(010) surface of fluorinated β-Ga2O3, 11.6 F atoms/nm², top Ga atom (originally bonded to 3 F and 2 O) carrying 2 THF, 1.37 nm^2 surface supercell by r2SCAN+rVV10 (remark: a state may be metastable; the surface is metastable, as it has a lower form) -> Bader charge of the Ga atom 2.13 e, total Bader charge of the ligands 0.26 e, outward displacement of the Ga atom 1.13 Å, length of the Ga atom's shortest bond to the surface 1.83 Å, number of the Ga atom's remaining bonds to the surface 4